When ZrTaN2 in P6_3/mmc, No. 194 (element: Zr) is calculated with r²SCAN, with a core hole, the site-averaged zirconium 3d5/2 XPS binding energy calculated with a core hole is 179.53 eV and the site-to-site spread in Zr 3d5/2 binding energy (max − min) is 0.00 eV. When Ti2CoOs in Fm-3m, No. 225 is calculated with r2SCAN, the heat of formation is -0.61 eV/atom. We ran PBE on Y4ZrGe3 in P-31m, No. 162 and found that its lowest plasma frequency ω_p along any direction is 1.95 eV, its plasma frequency maximized over polarization directions is 1.97 eV, its rms electron velocity at the Fermi level is 2.43 10⁵ m/s, its electron mean free path–resistivity product λρ_0 is 34.0 10⁻¹⁶ Ω m², its product of bulk resistivity and mean free path along the most favourable axis is 33.3 10⁻¹⁶ Ω m² and its resistivity–mean free path product along the least favorable axis is 34.4 10⁻¹⁶ Ω m². When Li4MnZr2Cl12 in Cmmm, No. 65 is calculated with PBEsol, the PBEsol thermal expansion mode cancellation ratio −α_neg/α_pos at 300 K is 0.0 % and the adiabatic compression heating coefficient at 300 K calculated with PBEsol is 19.2 K/GPa. We ran r2SCAN on LiPd2H2 in I4/mmm, No. 139 and found that its heat of formation is -0.28 eV/atom. We ran a learned potential, harmonic, on a structure that the potential relaxed and DFT didn't on Ti4NbC4N in R-3m, No. 166 and found that its lowest Γ-point optical phonon frequency from a machine-learned potential (negative if imaginary) is 134 cm^-1, its ω_max(Γ) (MLIP, no LO-TO splitting) is 714 cm^-1, its lowest phonon frequency at cell-doubling wavevectors from a machine-learning potential (negative if imaginary) is 74 cm^-1, its MLIP minimum phonon frequency ω_min (negative if imaginary, otherwise 0) is 0 cm^-1, its highest phonon frequency from a machine-learned interatomic potential is 731 cm^-1 and its average vibrational frequency calculated with a machine-learned force field is 437 cm^-1. When Ra2Pd2Cd in Immm, No. 71 is calculated with r2SCAN, the ρ is 8.58 g/cc, the E_hull (compound itself excluded from the hull) is 33 meV atom⁻¹, the cohesive energy (E_coh) is 2.88 eV/atom and the Fermi-level density of states is 0.66 per eV per atom. We ran r²SCAN+rVV10 on Cs2Na2TiSe4 in P4_2/mcm, No. 132 and found that its volume per atom is 34.3 A^3/atom. When Lu5YNiCu3 in Cm, No. 8 is calculated with r2SCAN, the ρ is 9.25 g/cc, the E_hull (compound itself excluded from the hull) is 20 meV atom⁻¹, the cohesive energy (E_coh) is 4.45 eV/atom and the Fermi-level density of states is 0.75 per eV per atom. When NaLi2Br3 in Cc, No. 9 is calculated with HSE06, the calculated bandgap energy is 5.52 eV. When LaMgZn2 in Fm-3m, No. 225 is calculated with r2SCAN, the ρ is 5.54 g/cc, the E_hull (compound itself excluded from the hull) is -19 meV atom⁻¹, the cohesive energy (E_coh) is 2.49 eV/atom and the Fermi-level density of states is 0.39 per eV per atom. We ran r²SCAN+U on K2MgFeF6 in Immm, No. 71 and found that its calculated bandgap energy is 3.42 eV.